LaAg3Si2 (P6/mmm) was studied in PBEsol, where its average DOS within approximately ±0.2 eV of the Fermi level equals 0.437 states/eV per atom. L12 Fe3Pd (Pm-3m) was studied in MS2, where its average DOS within approximately ±0.2 eV of the Fermi level equals 1.021 states/eV per atom, its average band velocity magnitude at EF equals 3.220 10⁵ m/s, its near-EF spin polarization equals -72.06 % and its max. atomic spin moment ms equals 2.812 μ_B. C1 N1 Ta1 V1 (P3m1, No. 156) (+4.5% biaxial strain parallel to (10-10), zero out-of-plane strain) was studied in PBEsol, where its average DOS within approximately ±0.2 eV of the Fermi level equals 0.760 states/eV per atom, its average band velocity magnitude at EF equals 2.562 10⁵ m/s, its strain energy equals 91.98 meV atom⁻¹ and its direction-averaged in-plane stress σip (positive for tension) equals 29.91 GPa. Within PBE, cubic Laves phase MgZn2 (Fd-3m symmetry before optimization) is found to have an average DOS within approximately ±0.2 eV of the Fermi level of 0.247 states/eV per atom and an energy relative to the P63/mmc phase of 2.00 meV atom⁻¹. Within PBEsol, TaTiSi2 (R-3m) (-3% biaxial strain in the (0001) plane) is found to have an average DOS within approximately ±0.2 eV of the Fermi level of 0.541 states/eV per atom, an average band velocity magnitude at EF of 4.318 10⁵ m/s, a strain energy of 10.02 meV atom⁻¹ and a direction-averaged in-plane stress σip (positive for tension) of -3.714 GPa. Within PBE+D3(BJ), AuGa3 (Fm-3m) is found to have an average DOS within approximately ±0.2 eV of the Fermi level of 0.324 states/eV per atom and an average band velocity magnitude at EF of 11.06 10⁵ m/s. Within revTPSS, PtCuAl2 (P4mm) is found to have an average DOS within approximately ±0.2 eV of the Fermi level of 0.327 states/eV per atom and an average band velocity magnitude at EF of 8.025 10⁵ m/s. Within PBEsol, I2 P2 Sb1 Ta1 (P-6m2, No. 187) is found to have an average DOS within approximately ±0.2 eV of the Fermi level of 0.444 states/eV per atom.